Simulation summary

Compound & Space group & Case & Functional & Remark & Result & observed \\
\hline
Sc$_{4}$Se$_{3}$Te$_{3}$ & Cm & - & PBE+D3(BJ) & - & density of states at the Fermi level 0.158 states/eV per atom & - \\
wurtzite CdTe & P6$_{3}$mc & - & GGA-PBEsol & - & elastic constant C33 71.97 GPa; elastic constant C44 11.86 GPa; Poisson's ratio (Hill average) 0.348; longitudinal speed of sound in a polycrystal 3.211 km/s; transverse speed of sound in a polycrystal 1.551 km/s; elastic Debye temperature 160.3 K & CdTe (F-43m): Debye temperature 160 K (calorimetric, limit T to 0 K); CdTe (zincblende, F-43m): Poisson's ratio 0.41, longitudinal speed of sound 3.4 km/s (300 K), transverse speed of sound 1.7 km/s (300 K) \\
double perovskite AlH$_{6}$LiNa$_{2}$ & - & uniaxial [110] strain of -1% & GGA-PBEsol & doubtful & mean electron mass 0.43 electron masses & - \\
MgO$_{2}$Zn & I4$_{1}$/amd & - & GGA-PBEsol & - & static permittivity 16 & - \\
MgCdPI & P3m1 & - & PET-OMAD-S+D3(BJ) (machine-learned potential) & - & lowest optical phonon at the zone centre (negative if imaginary) 31.32 cm⁻¹ & - \\
BGaInN$_{3}$ & Cm & keeping the InAlBN$_{3}$ lattice & GGA-PBEsol & - & mean distance to the nearest neighbour 1.726 Å; mean distance from the Ga site to its 4 nearest neighbours 1.920 Å & - \\
CoGeTi & P-62m & - & GGA-PBE & doubtful: it includes the strain energy of another functional's geometry & energy of formation -0.5 eV per atom & - \\
O$_{8}$SnTi$_{3}$ & Immm & - & HSE06 & - & computed smallest direct gap 3.309 eV & - \\
Zr4AlN3 & P63/mmc & at 10 GPa & GGA-PBEsol & - & volume 13 Å³ per atom & - \\
InO$_{3}$Sc & Cm & - & MACE-MPA-0 (machine-learned potential) & - & shear modulus (Hill average) 40.19 GPa; Young's modulus (Hill average) 109.8 GPa; Poisson's ratio (Hill average) 0.365; longitudinal speed of sound in a polycrystal 5.974 km/s; transverse speed of sound in a polycrystal 2.750 km/s; elastic Debye temperature 392.5 K & - \\
K2MnAlF7 & Imma & - & PBE+U & - & lattice constant a 7.641 Å; lattice constant b 10.68 Å; lattice constant c 8.013 Å & - \\
Cd2SeTe & P-4m2 & - & LDA & - & bulk modulus 50 GPa & - \\
F$_{4}$PbSn & C222$_{1}$ & +2% biaxial strain in (010), no Poisson relaxation & r²SCAN & - & computed smallest direct gap 3.638 eV & unstrained F4PbSn (fluorite, Fm-3m): band gap 3.5 eV (quenched to room temperature) \\
N$_{2}$OSi$_{2}$ & Cmc2$_{1}$ & - & GGA-PBE & - & computed smallest direct gap 5.315 eV & - \\
Cu2InAlTe4 & I-4 & +2.4% uniaxial strain along [110], other dimensions held & GGA-PBEsol & - & hole mass (harmonic mean over directions) 0.133 m_e; energy relative to the unstrained cell 4.205 meV/atom; uniaxial stress, positive in tension 2.073 GPa & - \\
ZrTaSe4 & P-3m1 & on the lattice of ZrPtSe4 & PBE+D3(BJ) & - & resistivity times mean free path, ρλ (along c) 224.4 10⁻¹⁶ Ω m² & - \\